compound  system  method  remark  result
hydrogenated amorphous silicon carbide (SiC:H) with 42% H (modelled as Si40C44H60)  one HCl molecule, at one cell's bottleneck, in a ring of 10 Si and 10 C atoms, centred 1.63 Å from the nearest atom of the undisturbed glass, closest contact H to H 1.46 Å  rev-vdW-DF2 on r2SCAN+rVV10 geometries  not checked against measurements; the glass is a bond-switching model; for the intact gas, which may also react with the glass  activation energy of permeability (peak of the lowest-barrier path across the glass, gas-phase reference) 2.14 eV; migration barrier from the lowest-energy site to the highest saddle point on the most favorable path through the glass 2.67 eV
MoO2Cl2 on GaN(0001) with 75% of top Ga sites capped by NH2 and 25% by NH3  molecular adsorption, coverage 0.95 nm⁻²  r2SCAN+rVV10  the slab has an unscreened polarization field  total Bader charge summed over the adsorbate atoms, net of nuclear charge -0.22 e; vacuum energy level shift on adsorption 1.25 eV
Ag in place of one W atom 2.2 Å below the W(110) surface  -  rev-vdW-DF2  -  height of Ag relative to the top atomic plane of the clean surface -2.19 Å; off-site displacement of Ag 0.02 Å; distance from the silver atom to its nearest tungsten neighbor 2.78 Å; Bader charge on Ag -0.47 e; maximum host-atom displacement 0.12 Å
amorphous indium gallium zinc oxide (In:Ga:Zn = 10:1:1 in atomic ratio) with interstitial oxygen  site hosting a peroxide anion at net defect charge 0, cation–O distances 2.00 Å (Zn) and 2.14 Å (In) for one atom, 2.17 and 2.41 Å (both In) for the other  HSE06 (relaxed in HSE06)  a learned potential made the glass; not checked against measurements, and a related check on crystals missed; one site in one model; a lower form of another sort isn't counted  correlation energy U -0.69 eV
Pt_5/TiN(100) (clean surface)  most stable configuration found, no reaction with the surface  PBEsol  the same calculation in r2SCAN+rVV10 missed its lab check; a larger cell may hold a lower, longer shape; the program warned about an electronic state  per-atom atomization energy of the supported cluster, to free atoms and the bare surface 5.24 eV
CH3N(CH)CHCHN(CH2)CH2* ⟶ CH3N(C)CHCHN(CH2)CH2* + H* at the Ni-terminated (100) facet of δ-phase Ni2Si (lattice constants b < a < c)  -  rev-vdW-DF2  -  breaking C-H bond distance at the TS 1.83 Å; imaginary frequency of the transition state (magnitude, rigid slab) 571 1/cm; net atomic Bader charges summed over the adsorbate in the transition state -0.82 e; ΔZPE‡ (forward) -0.16 eV
the reactant complex of the gas-phase reaction HfCpCl3 + Si(OOH)(OSiH3)3 → Hf(OOSi(OSiH3)3)CpCl2 + HCl  singlet; second reactant: a molecular model of a hydroperoxide; surface modeled: silica  ωB97X-D3(BJ)  -  Hf-Cl internuclear distance for the bond broken in going from reactants to products 2.46 Å; Hf–Cl Mayer BO (bond cleaved in the reaction) 0.91; H-O internuclear distance for the bond broken in going from reactants to products 0.99 Å; H–O Mayer BO (bond cleaved in the reaction) 0.89; hafnium–oxygen distance for the bond that the reaction forms 3.18 Å; Mayer bond index of the Hf-O bond that the reaction creates 0.06
*CH3CHCH → *CH2CHCH + *H on the Al/Co-terminated CoAl(110) facet  -  rev-vdW-DF2  -  breaking C-H bond distance at the TS 1.34 Å; imaginary frequency of the transition state (magnitude, rigid slab) 408 1/cm; net atomic Bader charges summed over the adsorbate in the transition state -0.85 e; ΔZPE‡ (forward) -0.14 eV
hydroxylated monoclinic ZrO2(-111), with 4.5 bridging OH per nm²  reaction OH* + EtOH → OEt* + H2O (EtOH = ethanol), 1.33 nm² cell  optB88-vdW//r2SCAN+rVV10  not checked against measurements  ΔE, separated reactants → adsorbed products -1.39 eV; ΔE_rxn (separated reactants → separated products) -0.17 eV; energy cost of desorbing the volatile by-product 1.22 eV
amorphous mixed oxide of indium, gallium and zinc in the atomic proportions 2:1:1  O atom (of a hydroxyl; neighbours Ga at 1.87 Å (which has 4 O), Ga at 1.94 Å (6 O); H at 1.007 Å; 1.01 Å from the defect) at interstitial H (charge +1; as a hydroxyl; nearest metals Ga at 2.3 Å, In at 2.4 Å, Ga at 2.5 Å, Ga at 2.8 Å and In at 3.0 Å)  LAK ΔSCF on r2SCAN geometries  a learned potential made the glass; without the cell's charged background, about 0.2 eV higher per unit of positive charge  O 1s XPS binding energy shift vs. the mean over O atoms in the defect-free film 1.74 eV
As substituting for Si at the Σ5 (210)[001] symmetric tilt grain boundary in diamond-cubic Si  charge state +1, single solute atom in a 0.99 nm² boundary cell  HSE06  not checked against measurements; no finite-size charge correction  impurity segregation energy from substitutional solution in bulk silicon, energetically most favourable site (negative if bound) -0.13 eV
adsorbed C6H6 on Mo(110) with preadsorbed CN at 4.5 per nm²  1.12 nm² surface supercell  rev-vdW-DF2  this method missed its lab check on clean surfaces; the layer rearranges into a higher form than its reference, and a lower one may exist  chemisorption or physisorption energy (negative if bound) -1.82 eV; adsorption energy penalty vs. the clean surface (positive = weaker binding) 0.70 eV
gas-phase dissociative ionization e⁻ + InMe(NEtMe) → InMe + NEtMe⁺ (rearranged) + 2 e⁻  -  ωB97M-V//ωB97X-D3(BJ)  not checked against measurements  thermodynamic threshold (T = 0 K) 6.22 eV
Si substituting for Al at the Σ7 (321)[-111] symmetric tilt grain boundary in CsCl-type RuAl  substituting for Al 1.3 Å from the boundary plane, one solute atom per 1.00 nm²  r2SCAN  not checked against measurements  solute segregation energy, referenced to a substitutional site in bulk RuAl (negative values favour segregation) 0.11 eV
pseudomorphic Ti/V(100)  -  r2SCAN+rVV10  this method missed its lab check on wetting; the program warned about an electronic state; the slab's magnetism may be an artefact  per-atom energy of added monolayer 3 with the unstrained bulk metal as zero 0.07 eV
dissociation step *O2 → 2 *O on the (110) facet of NiAl terminated by both Al and Ni  -  harmonic transition-state theory on r2SCAN+rVV10//rev-vdW-DF2  the same calculation in rev-vdW-DF2 missed its lab check on barriers; it probably has a faster way to split; no saddle, as the path falls straight to the products; a reactant or product has no intact minimum  log10(k_rev/s⁻¹) at 300 °C, per site at unit coverages -29.0